First-principles data

Within HSE03, monoclinic IrCu (C2/m) is found to have a mean density of states in a window of roughly ±0.2 eV centred on EF of 0.768 states/eV per atom.

Within r2SCAN meta-GGA, orthorhombic Ni3AsS (Pmc21) is found to have a mean density of states in a window of roughly ±0.2 eV centred on EF of 0.702 states/eV per atom.

Within r²SCAN+rVV10, a (100)-oriented surface of orthorhombic ordered Hg0.5Zn0.5Te (Pmn21) (8.9 Å film) is found to have a VBM depth below vacuum of 5.29 eV.

orthorhombic In4NPAs2 (Pmm2) was studied in HSE06 hybrid DFT, where its calculated energy of the lowest unoccupied state relative to the highest occupied state equals 0.000 eV.

A (110)-oriented surface of tetragonal Au8Sn (I4/mmm) (12.5 Å film) was studied in TASK, where its mean density of states in a window of roughly ±0.2 eV centred on EF equals 0.303 states/eV per atom.

The (11-20) surface of BaRu2O6 (P-31m) (10.6 Å film) was studied in r2SCAN meta-GGA, where its calculated VBM–CBM gap equals 0.00 eV.

A (100)-oriented surface of monoclinic Pd5Ag7 (C2/m) (12.9 Å film) was studied in r2SCAN meta-GGA, where its vacuum work function equals 4.80 eV.

A (10-10)-oriented surface of hexagonal LaPtPdIn (P63mc) (8.0 Å film) was studied in PET-OMAD-S (machine-learned potential), where its surface energy σ equals 1.31 J/m^2.

Within r²SCAN+D3(BJ), a sheet of W2S3Te (Cm) (3 layers) (remark: doubtful) is found to have a vacuum work function of 5.87 eV.

trigonal Cs2LiCrBr6 (P-3m1) was studied in BLYP, where its maximum local spin moment equals 2.861 μ_B.

A (11-20)-oriented surface of hexagonal KZnP (P-6m2) (8.1 Å film) was studied in PET-OMat-S (machine-learned potential), where its surface energy σ equals 0.46 J/m^2.

Within DFT (PBEsol), substitutional oxygen on the nitrogen site (site 2 of 4) in tetragonal HfZr6N7 (I4/mmm) (7.14% O) is found to have a mean density of states in a window of roughly ±0.4 eV centred on EF of 0.333 states/eV per atom.